Simulation summary

At the r2SCAN level, AsKPt (P6̄m2, hexagonal) shows a calculated E_gap of 0.00 eV.
According to r2SCAN, BiLi₅S₄ (R3̄m, rhombohedral) has a calculated E_gap of 1.94 eV.
According to HSE06, K2TlInTe4 (I-4) has a calculated E_gap of 1.58 eV.
According to r2SCAN, AgLiO₄V (I2₁2₁2₁, orthorhombic) has a calculated E_gap of 0.29 eV.
At the HSE06 level, ordered MnHf₀.₅Zr₀.₅O₃ (R3, rhombohedral) shows a calculated E_gap of 4.55 eV.
According to r2SCAN, Zr2Fe3Si (R-3m) has a calculated E_gap of 0.00 eV.
At the HSE06 level, BeLiSb (P6₃mc, hexagonal) shows a calculated E_gap of 1.31 eV.
At the HSE06 level, As₂Rb₂Si (Ibam, orthorhombic) shows a calculated E_gap of 1.71 eV.